Simulation summary

formula	symmetry	theory	remark	frequency of the lowest Γ-point optical mode (negative values denote imaginary frequencies) [1/cm]
Ga2Al2SbAs3	R3m	PBE	-	42.78
WC-type ZrS	P-6m2	PBEsol	-	318.6
B₂CoNd	Pmn2₁	PET-OMat-S (machine-learned potential)	-	33.69
CGe₂Se₆	C222	MACE-MPA-0 (machine-learned potential)	doubtful: it relaxed to a cell whose proportions differ from the given one's by over 8%	-34.73